First-principles data

HSE06 gives Ge1 Hf1 O8 Si1 Zr1 in I-4m2, #119 (remark: doubtful: it includes the strain energy of another functional's geometry) an energy relative to the composition-weighted average of HfZrSi<sub>2</sub>O<sub>8</sub> and HfZrGe<sub>2</sub>O<sub>8</sub> in their I-4m2 forms of 6.003 meV atom⁻¹.